First-principles data

Within PBEsol, neutral nickel on the copper site in ZrNi4Cu (F-43m) (supercell of 24 atoms) is found to have a density of states within about 0.4 eV of the Fermi level of 0.870 states/eV per atom.

A (10-11)-oriented surface of Ag2Cu2In (R-3m) (10.0 Å thick layer) was studied in r²SCAN, where its mean distance to the nearest neighbour equals 2.599 Å, its distance between the film's outermost nuclei equals 9.062 Å and its shortest distance between two atoms equals 2.387 Å.

Sc4AgCu (P4/mmm) was studied in HISS, where its calculated band gap equals 0.00 eV.

Within LDA+U, substitutional rhodium on the indium site in zinc-blende InSb (F-43m) (1/16 substitution) is found to have a calculated gap between filled and empty levels of 0.000 eV.

Within BLYP, Ni4CoAu2In3 (Pm) (remark: doubtful: it includes the strain energy of another functional's geometry) is found to have an energy of mixing from Ni4Au3In3 and Ni4Co3In3 in the P2/m structure of 23.36 meV/atom.

Within r²SCAN+D4, InGa3Se3S (Pm) is found to have a hole mass (harmonic mean over directions) of 0.322 m_e.

Neutral iron on the zinc site in WFe4Zn (F-43m) (supercell of 24 atoms) was studied in OFR2, where its density of states within about 0.4 eV of the Fermi level equals 0.784 states/eV per atom, its spin polarisation near the Fermi level equals -1.56 %, its net spin moment of the cell equals 29.37 μB and its largest spin moment on one atom equals 2.771 μB.

Within PBEsol, a neutral oxygen vacancy (next to 1 Cd, 1 Ga and 2 In) in CdInGaO4 (Cm) (relative to the pure elements, supercell of 28 atoms) is found to have a formation energy of 3.02 eV.

Within HSE06, CsPdCl3 (Ibam) is found to have a lattice constant a of 10.64 Å, a lattice constant b of 13.98 Å, a lattice constant c of 9.058 Å, a density of 3.410 g/cm³, a mean distance to the nearest neighbour of 2.557 Å and a shortest distance between two atoms of 2.279 Å.

Pd3AuSn6 (R-3m) was studied in r²SCAN, where its formation energy equals -0.33 eV/atom.

Within HSE06, SmOBr (P4/nmm) is found to have a largest spin moment on one atom of 4.883 μB.

Within PBEsol, a (0001)-oriented surface of NbGe2 (P6422) (13.5 Å thick layer) is found to have a surface energy of 2.01 J/m2.